First-principles data

| Crystal | Space group | System | Theory | Remark | net spin moment [Bohr magnetons per atom] |
|---|---|---|---|---|---|
| VTiO₃ | R3̄, rhombohedral | under biaxial strain of +2% in the (112̄0) plane | WC | - | 0.0 |
| Pt₃Ru₃Ce₂B₄ | P6/mmm, hexagonal | - | PBEsol | doubtful | 0.1 |
| NiCu₂F₅ | C2/c, monoclinic | - | r2SCAN | - | 0.4 |
| NiAgSb | Pna2₁, orthorhombic | - | PBE | - | 0.0 |
| pyrophanite (TiMnO₃) | - | - | PBE | - | 1.0 |
| MnFePtCo5 | Pmmm | - | PBE | - | 1.8 |
| 1T-VS₂ | P3̄m1, trigonal | lattice fixed to that of PtS₂ | PBE+D3(BJ) | - | 0.4 |
| Ni₂Pd₅Co₃ | P3m1, trigonal | uniaxial strain ∥ [112̄0]: +1.5% | PBE | - | 0.8 |
| Cr₂Y₂O₃S₃ | P4̄m2, tetragonal | - | PBEsol | - | 0.6 |
| In₂Ni₈CoLa | P4/mbm, tetragonal | - | PBE | - | 0.3 |
| Cu2CrP2O8 | P-1 | - | PBE+U | - | 0.0 |
| NiPtCoRu | Pmmm, orthorhombic | - | PBE | - | 0.9 |
| FePtNi6 | P4/mmm | - | PBEsol | - | 0.9 |
| CoPdCaSb₂ | I4̄m2, tetragonal | lattice fixed to that of CaPdCoAs₂ | optB88-vdW | - | 0.0 |
| Ni2Ag2F7 | C2/m | - | PBE+U | - | 0.2 |
| MnS₂ | Pnnm, orthorhombic | under biaxial strain of +3% in the (001) plane | RPBE | - | 0.0 |
| CoTaO4 | I41md | - | PBE+U | - | 0.0 |
| MnCuSb | I4̄m2, tetragonal | uniaxial strain ∥ [001]: +2% | PBEsol | - | 0.0 |
| HfTiV2O8 | Pm | +0.8% biaxial strain in the (010) plane | PBE | - | 0.2 |
| Co₅Ir₅Ru₂ | P3m1, trigonal | +3% (101̄0) biaxial strain, out-of-plane dimension fixed | PBEsol | doubtful | 0.7 |
| Co₃Zr₃Ge₂Si | P6̄, hexagonal | - | revPBE | - | 0.1 |
| SrEu₂P₂O₈ | R3̄m, rhombohedral | - | PBEsol | - | 1.1 |
| Ag₅MnV | Cm, monoclinic | shear strain of +1.12% between the [010] and [001] directions | PBE | not the ground state | 1.0 |
| W4VN5 | I4/m | at 1.5 GPa | PBE | doubtful | 0.2 |